DFT results

formula  symmetry  theory  result
trigonal TaSc2Ba3O9  P-3m1  r²SCAN  Ba 5d PDOS at EF (states/eV/Ba atom) 0.032; Sc 3d PDOS at EF (states/eV/Sc atom) 0.014; Ta 5d PDOS at EF (states/eV/Ta atom) 0.005; O 2p PDOS at EF (states/eV/O atom) 0.47
orthorhombic Zn5MgLa6  Immm  r²SCAN  free-carrier plasma energy without interband screening 3.42 eV; minimum unscreened plasma energy over polarizations 3.18 eV; lowest bulk plasmon energy 11.54 eV; −Re(ε)/Im(ε) at a wavelength of 633 nm 0.19; solar energy absorption of an opaque layer 37 %; light transmittance τv of a 10 nm layer 21 %
rhombohedral Au (gold)  R-3m  r²SCAN  imaginary part of the interband dielectric function at 0.5 eV 5.2; imaginary part of the interband dielectric function at 0.75 eV 2.3; imaginary part of the interband dielectric function at 1 eV 1.6; imaginary part of the interband dielectric function at 1.25 eV 2.2; imaginary part of the interband dielectric function at 1.5 eV 2.2; imaginary part of the interband dielectric function at 2 eV 2.8
orthorhombic Y3NTe3  Pnma  r²SCAN+rVV10  per-atom electron population of the occupied Te(5p) states 4.6; occupied Te 5p band center relative to the valence band maximum -2.26 eV
monoclinic Ho2DyK3O6  C2/m  r²SCAN  closest Ho–O contact distance 2.29 angstrom; closest Dy–O contact distance 2.30 angstrom; closest K–O contact distance 2.77 angstrom
monoclinic C7H12CuN5S3  P21/m  r²SCAN+rVV10  E_hull 140 meV atom⁻¹; cohesion energy 4.37 eV per atom; density ρ 1.85 g cm⁻³
monoclinic Al4GaCu  C2/m  r²SCAN  mean atomic volume 15 Å³/atom
Mn3OF8  P-1  r²SCAN+U  average QTAIM atomic volume of Mn 7.2 Å³; average QTAIM atomic volume of O 13.9 Å³; average QTAIM atomic volume of F 13.3 Å³